Crystal, Space group, System, Method, Defect formation enthalpy ΔH_f [eV]
Ga6P5Sb, "Cm, no. 8", "neutral point defect Ga_P (site 3 of 3), 36-atom cell, μ_i = μ_i(pure element)", DFT (PBEsol), 1.50
Ti3Bi, "C2, no. 5", "neutral point defect Ti_i, 32-atom cell, Ti-rich growth conditions", r2SCAN meta-GGA, 1.68